First-principles data

r2SCAN predicts that an ordered inverse spinel TiMg2O4(0 0 1) slab has a surface energy of 1.21 J m-2.
r2SCAN+rVV10 gives a Sm2SrS2F4(0 0 1) slab (space group I4/mmm, No. 139) (remark: about 1.6 eV less on a face of like energy; 4f levels left out) an EA (semi-local DFT) of 4.74 eV and a semi-local DFT ionization potential (IP) of 6.81 eV.
r2SCAN predicts that intermetallic Zr2Ni2In (space group P4/mbm, No. 127) has a heat of formation of -0.55 eV per atom.
r2SCAN predicts that the (1 0 0) surface plane of hafnium silicide (Hf3Si) (space group P4_2/n, No. 86) has a surface energy of 2.13 J m-2.